Simulation summary

According to a collision-limit estimate on ωB97M-V//PBE0-D3(BJ), the gas-phase reaction TiCp2(NMe2)2 → TiCp2(NMe2) + NMe2 (remark: not checked against measurements) has a log10 of the upper limit to the high-pressure-limit rate constant (s⁻¹) at 200 °C of 2.9, a log10 of the upper limit to the high-pressure-limit rate constant (s⁻¹) at 300 °C of 5.9 and a log10 of the upper limit to the high-pressure-limit rate constant (s⁻¹) at 400 °C of 8.0.
At the r2SCAN+rVV10 level, the etch step (*Si)3Si• + CHF3(g) → (*Si)3SiF + CHF2(g) (the dangling bond taking F from CHF3) on Si(111), with one F on each top Si atom (1.15 nm² cell) (remark: this method missed its lab check on barriers; semilocal DFT tends to lower or remove radicals' barriers) shows an E(TS) − E(adsorbed state) of 0.91 eV, a TS energy relative to separated reactants of 0.68 eV, an energy barrier of the back reaction from an intermediate of 1.16 eV and an overall activation barrier including product desorption (maximum energy increase from any state to a subsequent one) of 0.91 eV.
At the HSE06-D3(BJ)//r2SCAN+rVV10 level, the etch step HCl(g) → Cl (on 1 Ga) + H (on 1 O) (HCl splitting its H-Cl bond, starting over Zn and O) on amorphous InGaZnO₄ surface with 6.9 OH nm⁻² (surface unit cell of 1.16 nm²) (remark: not checked against measurements; one patch of a glass that a learned potential made; the surface is metastable, as it has a lower form) shows a ΔE from the separated reactants to the product of -1.08 eV.
At the r2SCAN+rVV10 level, AlMe3 adsorbed on α-quartz SiO2(0001) with 9.7 F per nm² (adsorbed as the whole molecule, 0.70 per square nanometre) (remark: at best metastable, as a reacted form is lower in r2SCAN+rVV10) shows an adsorption-induced deformation energy of the surface of 0.05 eV, an adsorbate deformation energy of 0.03 eV, an interaction energy of the deformed adsorbate and surface of -0.54 eV and a nonlocal dispersion contribution to the adsorption energy of -0.24 eV.
At the RPBE//rev-vdW-DF2 level, CHC adlayer on Si-terminated NbSi₂(101̄2) (1.53 nm² surface supercell) (remark: not checked against measurements; the surface itself rearranges; lies above a mixture of thinner and denser layers in rev-vdW-DF2) shows an E_form per adsorbate (mean, 9.8 nm⁻², reference states CH₄(g), H₂(g)) of 3.91 eV.
At the r2SCAN with semicore states level, an O atom (bonded to 1 In and 3 Zn at 1.96 to 2.12 Å) in amorphous indium gallium zinc oxide with an atomic ratio of In:Ga:Zn = 1:1:2 (non-defective cell, melt-quench realization 5) (remark: such values missed their lab check; a learned potential made the glass) shows a ¹⁷O QCC (C_Q) of 4.00 MHz.
According to DD-PBE0 on HSE06 geometries, a Cu atom occupying a Ti lattice site in rutile TiO₂ in P4₂/mnm, No. 136 (charge -1, spin 1, about D2h symmetry, nucleus: Ti with 6 O at 1.92 to 2.00 Å, 3.54 Å from the atom with the most spin, mean of 4 alike) (remark: not checked against measurements) has a CQ(⁴⁷Ti) of -19.5 MHz.
According to B2GP-PLYP-D3(BJ)//ωB97X-D3(BJ), the gas-phase dissociation ZrCl3(NEt2) → ZrCl2(NEt2) + Cl (remark: not checked against measurements) has a ΔE_diss(0 K) of 5.10 eV.